Calculated properties

| Formula | Symmetry | System | Functional | Remark | Result |
|---|---|---|---|---|---|
| SrCaIr2Si2 | P4mm | Co substituting for Ir, 1 in 8 | hybrid DFT (HSE06) | - | D(E) averaged from about 0.4 eV below to about 0.4 eV above E$_{F}$ 0.377 states/eV per atom |
| HfTa2Pt2S10 | P-1 | As substituting for S (next to 1 Hf and 2 Ta), 1 in 20 | r²SCAN+D3(BJ) | - | D(E) averaged from about 0.4 eV below to about 0.4 eV above E$_{F}$ 0.280 states/eV per atom |
| PdAuSn | I4mm | - | MACE-MPA-0 (machine-learned potential) | - | volume per atom 18.9 Å3/atom |
| Ba2NbO4 | I4/mmm | (001) surface, 6.6 Å film | DFT (PBEsol) | - | surface energy σ 0.47 J/m² |
| TiVCoAl | - | (110) slab, t ≈ 8 Å, outermost Al atoms replaced with Ga | BEEF-vdW | - | electron work function 4.47 eV |
| La$_{2}$NiCuGe$_{2}$ | #187 | (11$\bar{2}$0) slab, film 8.3 angstroms in thickness | DFT (PBEsol) | - | electron work function 3.79 eV |
| CdSn$_{3}$Se$_{4}$ | #166 | Se$_{Sn}$[0] center (site 2 of 2), 32-atom supercell | DFT (r2SCAN) | - | avg. 1NN radial relaxation around the defect (+ outward, − inward) 0.044 angstrom; maximum host-atom displacement 0.379 angstrom |
| RhNi | #141 | (1 0 0) slab, film 3.6 angstroms in thickness | DFT-LDA | - | D(E) averaged from about 0.2 eV below to about 0.2 eV above E$_{F}$ 2.274 states/eV per atom; spin polarization around the Fermi energy -17.31 %; largest local spin magnetic moment μ$_{spin}$ 0.332 μB |
| KClF$_{2}$ | #166 | (11$\bar{2}$0) slab, film 13.0 angstroms in thickness | hybrid DFT (HSE06) | - | computed lowest direct band-gap energy E$_{dir}$ 5.231 eV |
| SrPdZnGa$_{2}$ | #119 | Zn$_{Pd}$[0] center, 25-atom supercell, referenced to the pure elements | DFT (PBEsol) | - | defect formation enthalpy ΔH$_{f}$ 0.63 eV |
| In$_{3}$Ga$_{3}$PAs$_{5}$ | #8 | - | PET-OMAD-S (machine-learned potential) | - | bulk elastic modulus 59 GPa |
| Nb$_{4}$W$_{3}$Mo$_{4}$ | #12 | (1 1 0) slab, film 13.3 angstroms in thickness | DFT-LDA | doubtful: it includes the strain energy of another functional's geometry | surface energy σ 3.43 J/m² |